At the DFT (r2SCAN) level, ordered Ta₀.₈Nb₀.₂N (P6̄m2, No. 187) shows a ΔHf of -1.36 eV per atom.
At the DFT (PBEsol) level, Si2CO6 (C222) (remark: doubtful: it includes the strain energy of another functional's geometry) shows a ΔHf of -2.17 eV per atom.
According to DFT (PBEsol), ScYO3 (P3m1) has a ΔHf of -3.58 eV per atom.
At the LAK level, BST50 (P4mm, No. 99) (remark: doubtful: it includes the strain energy of another functional's geometry) shows a ΔHf of -3.46 eV per atom.
At the DFT (PBEsol) level, Cs₂Ge₂Cl₃Br₃ (Cm, No. 8) shows a ΔHf of -1.33 eV per atom.
According to DFT (PBEsol), SnSi₁₁ (P3m1, No. 156) has a ΔHf of 0.06 eV per atom.
At the SCAN level, Li₂RhAlO₄ (P3̄m1, No. 164) shows a ΔHf of -2.06 eV per atom.
At the PET-OMat-S (machine-learned potential) level, Ti₃TaNb₂C₆ (P6̄m2, No. 187) shows a ΔHf of 0.00 eV per atom.
According to PET-OMat-S (machine-learned potential), Al₄AsPSb₂ (P1, No. 1) has a ΔHf of -0.31 eV per atom.
According to MACE-MPA-0 (machine-learned potential), MgZnSi2O6 (Cm) has a ΔHf of -2.62 eV per atom.
According to revPBE+D3(BJ), In₂BSb₃ (P3̄m1, No. 164) has a ΔHf of 0.32 eV per atom.
According to r²SCAN+rVV10, HfTi₂S₅Se (P3m1, No. 156) (remark: doubtful: it includes the strain energy of another functional's geometry) has a ΔHf of -1.62 eV per atom.
According to PET-OMat-S+D3(BJ) (machine-learned potential), Mg₃SSeTe (P3m1, No. 156) has a ΔHf of -1.14 eV per atom.
According to PET-OMAD-S (machine-learned potential), Mg₇Li (P6̄m2, No. 187) has a ΔHf of -0.02 eV per atom.
According to DFT (PBEsol), WAlN₂ (P3m1, No. 156) (remark: doubtful: it includes the strain energy of another functional's geometry) has a ΔHf of -0.71 eV per atom.
According to PBE+D3(BJ), NbReS₄ (P6̄m2, No. 187) has a ΔHf of -0.80 eV per atom.
According to DFT (PBE), ErMn₁₂C₆ (R3̄m, No. 166) has a ΔHf of -0.07 eV per atom.
At the DFT (LDA) level, ordered MoS₀.₇₅Se₁.₂₅ (P3m1, No. 156) (remark: doubtful: it includes the strain energy of another functional's geometry) shows a ΔHf of -0.85 eV per atom.
At the DFT (LDA) level, Ta2WMoS8 (Pmm2) (remark: doubtful: it includes the strain energy of another functional's geometry) shows a ΔHf of -1.14 eV per atom.
According to DFT (PBE), Ti₂TaCo₃ (P4/mmm, No. 123) (remark: doubtful: it includes the strain energy of another functional's geometry) has a ΔHf of -0.25 eV per atom.
At the PBE+U level, Ba₂YVO₆ (Fm3̄m, No. 225) shows a ΔHf of -3.21 eV per atom.
At the DFT (PBE) level, GaAl₂P₂As (P3m1, No. 156) shows a ΔHf of -0.54 eV per atom.
According to MACE-MPA-0 (machine-learned potential), W₂In₂GaC (Amm2, No. 38) has a ΔHf of 0.39 eV per atom.
At the PET-OMat-S (machine-learned potential) level, ordered Ge₀.₄Si₀.₆C (Cm, No. 8) shows a ΔHf of -0.01 eV per atom.